Calculated properties

r²SCAN gives the (100) face of Sn<sub>3</sub>Ag<sub>3</sub>Ge<sub>2</sub>P<sub>6</sub> (I-43m) a surface energy of 0.76 J/m².
HSE06 with spin-orbit coupling gives SiTeS (I2<sub>1</sub>2<sub>1</sub>2<sub>1</sub>) a calculated band gap of 1.82 eV.
r2SCAN+rVV10 gives the (103) face of CuAg<sub>2</sub>PTe<sub>4</sub> (I-4) a surface energy of 0.45 J/m².
r²SCAN predicts that Cs2Sn2O3 (I213) has an electronic permittivity by r2SCAN of 4.16.